Calculated properties

r²SCAN gives a neutral Cr vacancy in Ca3CrN3 (Cmcm) (28-atom cell) an average nearest-neighbor outward relaxation at the defect site of 0.362 Å and a displacement d$_{max}$ of the most displaced host atom of 0.376 Å. HSE06 predicts that a neutral Cr vacancy (site 1 of 2) in SrCaCr2O8 (I-4m2) (36-atom cell) has an average nearest-neighbor outward relaxation at the defect site of -0.367 Å and a displacement d$_{max}$ of the most displaced host atom of 0.380 Å. r²SCAN gives a neutral Cs vacancy in CsGaBiH (P3m1) (36-atom cell) an average nearest-neighbor outward relaxation at the defect site of -0.307 Å and a displacement d$_{max}$ of the most displaced host atom of 0.355 Å. r²SCAN gives a neutral Zn vacancy (site 1 of 6) in CdZn3O4 (Pm) (32-atom cell) an average nearest-neighbor outward relaxation at the defect site of 0.147 Å and a displacement d$_{max}$ of the most displaced host atom of 0.219 Å. r²SCAN predicts that a neutral vacancy on the Te sublattice (6-fold site) in scandium silver telluride (ScAgTe$_{2}$) (R3m, rhombohedral) (28-atom cell) has an average nearest-neighbor outward relaxation at the defect site of -0.355 Å and a displacement d$_{max}$ of the most displaced host atom of 0.934 Å. r²SCAN predicts that a neutral vacancy on the Ti sublattice in titanium vanadium molybdenum nitride (TiV$_{2}$MoN$_{4}$) (P3m1, trigonal) (32-atom cell) has an average nearest-neighbor outward relaxation at the defect site of 0.049 Å and a displacement d$_{max}$ of the most displaced host atom of 0.110 Å. r²SCAN predicts that a neutral vacancy on the As sublattice (site 2 of 5) in In$_{3}$Ga$_{3}$PAs$_{5}$ (Pm, monoclinic) (24-atom cell) has an average nearest-neighbor outward relaxation at the defect site of -0.180 Å and a displacement d$_{max}$ of the most displaced host atom of 0.714 Å. r²SCAN gives a neutral Ti vacancy (site 2 of 2) in Ti3Ir2NiInAl2 (Amm2) (27-atom cell) an average nearest-neighbor outward relaxation at the defect site of -0.043 Å and a displacement d$_{max}$ of the most displaced host atom of 0.225 Å. r²SCAN gives a neutral vacancy on the F sublattice in perovskite potassium vanadium trifluoride (Pm$\bar{3}$m, cubic) (40-atom cell) (remark: not the ground state) an average nearest-neighbor outward relaxation at the defect site of -0.104 Å and a displacement d$_{max}$ of the most displaced host atom of 0.104 Å. r²SCAN predicts that a neutral vacancy on the Ca sublattice in calcium palladium phosphide (CaPd$_{2}$P$_{2}$) (P2/m, monoclinic) (30-atom cell) has an average nearest-neighbor outward relaxation at the defect site of -0.011 Å and a displacement d$_{max}$ of the most displaced host atom of 0.038 Å. r²SCAN gives a neutral Cu-on-Ca antisite in Ca$_{2}$Cu$_{2}$PAs (P$\bar{6}$m2, hexagonal) (24-atom cell) an average nearest-neighbor outward relaxation at the defect site of -0.020 Å and a displacement d$_{max}$ of the most displaced host atom of 0.100 Å. r²SCAN predicts that a neutral S-on-Se antisite (site 2 of 2) in ordered CdS$_{0.25}$Se$_{0.75}$ (Pmm2, orthorhombic) (32-atom cell) has an average nearest-neighbor outward relaxation at the defect site of -0.087 Å and a displacement d$_{max}$ of the most displaced host atom of 0.089 Å.